First-principles data

Q: What does r²SCAN give for a complex of an oxygen dopant on a nitrogen site and antisite silicon on the nitrogen sublattice in beta-Si$_3$N$_4$ (charge -2, C1 symmetry, atom: the defect's O, with 2 Si as neighbours)?
A: The bond angle Si-O-Si is 132 degrees.